DFT results

LiLa2FeO6 (R-3), Sc substituting for Fe, 1 in 4
functional: r2SCAN meta-GGA
remark: not the ground state
lattice constant a: 5.526 Å
unit cell dimension c: 13.14 Å
⟨d⟩ from the doped site to its 6 NNs: 2.034 Å
relative variation of the volume per atom: 3.310 %

As1 Nb2 Ti1 (100) surface (I-4), film thickness 10.2 Å
functional: r2SCAN meta-GGA
specific surface energy: 2.2 J/m2

ordered NbNiGe0.5Si0.5 (P4mm), Ta incorporated on the Nb sublattice (Ta_Nb) (next to 4 Ge, 4 Nb, 4 Ni and 1 Si), 1 in every 8 substituted
functional: BEEF-vdW
energy of substitution: 0.2 eV

Lu2 O6 Sc1 Y1 (R3), P incorporated on the O sublattice (P_O) (site 1 of 2), 1 in every 24 substituted
functional: r²SCAN+rVV10
net spin magnetisation per cell: 1 Bohr magnetons
max. atomic spin moment ms: 0.446 Bohr magnetons

K1 Lu1 O2 (11-20) surface (R-3m), film thickness 6.7 Å
functional: MACE-MPA-0 (machine-learned potential)
specific surface energy: 1.0 J/m2

Be6 Mn8 O24 S1 Se1 Si6 (P23)
functional: HISS
remark: not the ground state
longitudinal wave velocity of the polycrystalline aggregate: 7.634 km s⁻¹
transverse wave speed cT in a polycrystalline solid: 3.882 km s⁻¹
θD from elastic constants: 559.1 K

ordered Ta0.5Nb0.5Au (010) surface (Cmm2), film thickness 6.3 Å
functional: optB88-vdW
electronic density of states near the Fermi level (within about 0.2 eV): 0.742 states/eV per atom

TiSnPt2Se8 (P3m1), Ga substituting for Sn, 1 in 4
functional: rVV10
electronic density of states near the Fermi level (within about 0.4 eV): 0.333 states/eV per atom

Al3 N6 Sc2 Y1 (P-3m1)
functional: PBE0
calculated largest energy gap near the Fermi level: 1.631 eV
calculated E_LUMO − E_HOMO: 1.631 eV

ordered Cd0.75Zn0.25S (Amm2), neutral vacancy on the S sublattice (V_S) (next to 2 Cd and 2 Zn), 32-atom supercell
functional: r2SCAN meta-GGA
calculated largest energy gap near the Fermi level: 1.545 eV
calculated E_LUMO − E_HOMO: 1.545 eV

Cu1 Ge4 Ni3 Y2 (P-4m2)
functional: r2SCAN meta-GGA
lattice constant a: 4.063 Å
unit cell dimension c: 9.662 Å

La1 Ni1 Sb2 (P4/nmm), Al incorporated on the Ni sublattice (Al_Ni), 25% Al doping
functional: MN12-SX
electronic density of states near the Fermi level (within about 0.4 eV): 0.348 states/eV per atom